perovskite VGdO₃, (1 0 0) face, film thickness 8.4 Å | r2SCAN meta-GGA (remark: not the ground state; doubtful: it includes the strain energy of another functional's geometry) | surface energy γ: 1.5 J/m^2
UCoGe [Pnma], (010) surface, 8.7 Å film | r2SCAN meta-GGA (remark: doubtful) | work function φ: 3.9 eV
hexagonal SnCo₃Ta₂ [P6₃/mmc], (10-10) face, film thickness 8.6 Å | HSE06 hybrid DFT | work function φ: 4.6 eV
InGaSb2 [Pm], neutral Sb vacancy (site 1 of 6), 24-atom cell, from the pure elements | DFT-LDA (remark: doubtful: it includes the strain energy of another functional's geometry) | energy of formation: 2.5 eV
Zr2TiS3Se3, Sn substituting for Zr (next to 3 S and 3 Se) in a sheet, 1 in 6 | GGA-PBEsol | work function φ: 5.7 eV
orthorhombic Sc₅Sb₂As₂S [Imm2] | rMS-RPBEl (remark: doubtful: it includes the strain energy of another functional's geometry) | ΔHf: -1.3 eV/atom
monoclinic InScYN₃ [C2] | r2SCAN meta-GGA | a-axis length: 5.737 Å | lattice parameter b: 9.994 Å | lattice parameter c: 5.723 Å
D022 InPd₃, aluminum-on-indium substitution, 1 of 8 replaced | HSE06 hybrid DFT | density of states within about 0.4 eV of the Fermi energy: 0.287 states/eV per atom
cubic Ga₂BaO₄ [Fd-3m] | PBEsol+D3 (remark: doubtful: it includes the strain energy of another functional's geometry) | ΔHf: -2.2 eV/atom
Ti2PdN [P63/mmc], neutral Pd interstitial, 32-atom cell | r2SCAN+SOC | density of states within about 0.4 eV of the Fermi energy: 0.687 states/eV per atom
orthorhombic MgSiN2 [Pna21], Ni substituting for Si, 1 in 8 | HSE06 hybrid DFT | calculated largest spacing between adjacent energy levels near the Fermi level: 2.510 eV | calculated occupied-unoccupied gap: 1.182 eV | net magnetic moment of the simulation cell (spin only): 2 μB | largest on-site spin moment: 1.416 μB [experiment: undoped MgSiN2 (Pna21): band gap = 5.6 eV (X-ray emission and absorption)]
monoclinic AlCu₆Ag₅ [Cm], neutral silver vacancy (next to 5 Ag, 2 Al and 5 Cu), 36 atoms per supercell | GGA-PBEsol | density of states within about 0.4 eV of the Fermi energy: 0.290 states/eV per atom